Computed values

hexagonal platinum telluride (Pt₂Te) (No. 194); SCAN+rVV10; calculated VBM–CBM gap 0.00 eV
CrRu2Co (P4/mmm), neutral B interstitial, 32-atom cell, from the pure elements; PBEsol; E_f -0.10 eV